Calculated properties

HSE06 (partly with r2SCAN force constants) + T-matrix and Boltzmann transport predicts that a H_{i} center in 4H-SiC (4H polytype, -1 charge state, defect concentration 1×10²⁰ cm⁻³, free-carrier scattering neglected, RTA at 300 K) (remark: the same calculation in r2SCAN missed its lab check on dopants that give free carriers; the defect's scattering is probably a little low) has an upper cutoff frequency for 50% of the cumulative phonon thermal conductivity of 3.7 THz and a phonon mean free path at 50% cumulative thermal conductivity of 1000 nm.